| formula | space group | system | method | remark | result |
|---|---|---|---|---|---|
| HfZrSnS6 | R3 | - | DSH | - | calculated lowest direct band-gap energy E_dir 2.134 eV |
| NbF2Cl2 | P2/c | under an applied pressure of 4.5 GPa | HSE06+D3(BJ) | without LO-TO splitting | highest optical phonon frequency at Γ 538 1/cm |
| HfPtCu4 | F-43m | - | r2SCAN | - | intrinsic resistivity at 300 K 18.2 μΩ-cm |
| SrRu2SiP | I4mm | - | HSE06 | doubtful: it includes the strain energy of another functional's geometry | formation energy -0.94 eV/atom |